Compound	Symmetry	Theory	Theoretical density [g cm⁻³]	Decomposition energy (negative if stable) [meV atom⁻¹]	E_coh [eV per atom]
Zr2CoCuSn2	I-42d, No. 122	r²SCAN	7.76	-81	4.95